Computed values

## tetragonal Ag<sub>3</sub>Te (I4/mmm), (100) facet, 4.3 Å film
HSE06 hybrid DFT results
theoretical minimum direct band gap: 0.705 eV

## monoclinic KCN (Cc), (010) facet, 6.5 Å film
HSE06 hybrid DFT results
theoretical minimum direct band gap: 6.416 eV

## SnGe (P63mc), (10-10) surface, 3.7 Å film, hydrogen-capped
DFT-LDA results
theoretical minimum direct band gap: 1.247 eV

## monoclinic ZrSn<sub>2</sub>S<sub>5</sub>Se (Cm)
HSE06+D3 results
theoretical minimum direct band gap: 1.585 eV

## rhombohedral CsRhSe<sub>2</sub> (R3m)
SCAN results
theoretical minimum direct band gap: 1.406 eV

## Sr2Zn3O5, (010) film, about 8 Å thick (on the ordered crystal's own axes)
vdW-DF3-opt1 results
theoretical minimum direct band gap: 1.712 eV

## monoclinic Ga<sub>5</sub>PAs<sub>2</sub>Sb<sub>2</sub> (Cm), (010) facet, 8.2 Å film
HISS results
theoretical minimum direct band gap: 1.721 eV

## Cu2SiS3, (010) film, about 11 Å thick (on the ordered crystal's own axes), with O for the outermost S
HSE06 hybrid DFT results
theoretical minimum direct band gap: 1.444 eV